Calculated properties

r2SCAN+rVV10 gives a Be substitutional on Ge in triclinic ordered GeSe0.75S0.25 (space group P-1) (an ordered alloy, on the 2i site with 1 S + 2 Se neighbours at a mean 2.53 Å) a Be–S nearest-neighbour bond length for charge 0 of 2.02 Å and an off-centre displacement of the Be atom at charge 0 of 0.98 Å.